DFT results

Q: What does r²SCAN+rVV10 give for SiMe3(NHSiMe3) adsorbed on AlN(0001), with NH2 on three in four of the top Al atoms and NH3 on the rest (coverage 1.00 per nm², intact) (remark: the slab has an unscreened polarization field)?
A: The d_min(H_ads···N_surf), nonbonded is 2.56 angstrom.